PBEsol gives a Ca_C center in 4H-silicon carbide (4H, C(h) site, q = +2, Ca off-site after relaxation) (remark: rough, as its electronic state depends on the k-points) a calcium–silicon separation (2 closest Si atoms neighbouring Ca or its initial position) of 2.36 Å, a Ca–Si bond-stretching force constant k (2 closest Si among the neighbours of Ca and of its original site) of 12.4 eV/Å², a calcium–carbon separation (2 closest C atoms neighbouring Ca or its initial position) of 2.49 Å, a Ca–C bond-stretching force constant k (2 closest C among the neighbours of Ca and of its original site) of 2.5 eV/Å², a distance r(Ca–C) to the 3rd–4th nearest C (counting atoms neighbouring Ca or its initial position) of 2.54 Å and a radial force constant for the 3rd to 4th shortest Ca–C contacts (counting C atoms neighbouring Ca or its unrelaxed site) of 1.9 eV/Å².